Computed values

formula & system & theory & result \\
\hline
an isolated pair of neutral P and Rh atoms & lowest electronic state found, spin-unrestricted & scalar-relativistic r2SCAN & expectation value of S² (1.8 Å apart) 0.00; expectation value of S² (2 Å apart) 2.01 \\
isolated neutral Mn–Rb diatomic system & spin treatment: unrestricted, state: lowest found & scalar-relativistic r2SCAN & expectation value of S² (2 Å apart) 6.20; expectation value of S² (2.2 Å apart) 6.28; expectation value of S² (2.4 Å apart) 6.37; expectation value of S² (2.6 Å apart) 6.47; expectation value of S² (2.8 Å apart) 6.55; expectation value of S² (3 Å apart) 6.62 \\